Simulation summary

Compound  Symmetry  Functional  Remark  Result
Ba3Bi2O9Y  P-3m1, #164  r2SCAN  -  L* (CIELAB colour) 46; redness (a*) -4; yellowness (b*) -6; chroma (C*ab) 7
F6K2NaRu  P21/c, #14  r2SCAN  -  occupation n_3p per K atom 6.0; potassium 3p band centre (filled states only, valence band top at zero) -13.35 eV; occupation n_4d per Ru atom 6.0; ruthenium 4d band centre (filled states only, valence band top at zero) -2.38 eV; occupation n_2p per F atom 5.7; fluorine 2p band centre (filled states only, valence band top at zero) -5.23 eV
CsMgNdTe3  Cmcm, #63  HSE06  4f levels left out  computed bandgap 2.27 eV
O4RhZn2  P4122, #91  r2SCAN  -  local magnetic moment on Rh 0.50 Bohr magnetons